First-principles data

formula & symmetry & method & calculated density [g/cm³] & formation energy with respect to competing phases [meV/atom] & cohesive energy E$_c$ [eV per atom] \\
\hline
cubic SrMnO$_3$ & Pm$\bar{3}$m, No. 221 & r²SCAN & 5.81 & 38 & 5.30 \\